Calculated properties

Q: What does HSE06 give for SnGe7 [P-43m]?
A: The E_form is 0.0 eV/atom.

Task: estimate the r2SCAN result for tetragonal Zr5Ru4Si [P4/mmm].
Answer: E_form -0.6 eV/atom

Q: What does r2SCAN give for the hexagonal Sc3TaC2NBr (0001) surface [P6_3mc]?
A: The surface energy γ is 0.2 J m-2.

Q: What does a search for surface states (r2SCAN+rVV10) give for orthorhombic ZnBeTe2 [Pna2_1] (remark: may differ on a face or cut of like energy)?
A: The semilocal-DFT surface bandgap is 2.20 eV.

Q: What does r2SCAN+rVV10 give for the (010) surface of Si3O3(PO4)2 [P-1]?
A: The surface energy γ is 0.6 J m-2.

Q: What does r2SCAN+rVV10 give for monoclinic LiGeO2F [C2/m]?
A: The E_form is -2.3 eV/atom.

Task: estimate the PBEsol result for triclinic CsRbPdGe2 [P-1].
Answer: B0 17 GPa

Task: estimate the r2SCAN result for orthorhombic TmPt4 [Imma].
Answer: shear modulus 59 GPa and E-modulus 160 GPa